DFT results

Li2AgScF6 (R3) was studied in DFT-r2SCAN, where its energy separation between the two highest valence bands equals 0.01 eV. Ti₂O(PO₄)₂ (C2/m, monoclinic) was studied in DFT-r2SCAN, where its energy separation between the two highest valence bands equals 0.01 eV. CsLuCr₂O₈ (P-3m1, trigonal) was studied in DFT-r2SCAN, where its energy separation between the two highest valence bands equals 0.03 eV. Ba₂Ti₆O₁₁N₂ (Cm, monoclinic) was studied in DFT-r2SCAN, where its energy separation between the two highest valence bands equals 0.12 eV. C₁₄H₁₈N₂O₃S (P-1, triclinic) was studied in r2SCAN+rVV10, where its energy separation between the two highest valence bands equals 0.01 eV. Within r2SCAN+rVV10, LiBiGe₃Te₅ (R3m, rhombohedral) is found to have an energy separation between the two highest valence bands of 0.14 eV. ZnPO3F (P-1) was studied in DFT-r2SCAN, where its energy separation between the two highest valence bands equals 0.10 eV. Cs₂SnICl₃ (I4mm, tetragonal) was studied in r2SCAN+rVV10, where its energy separation between the two highest valence bands equals 1.94 eV.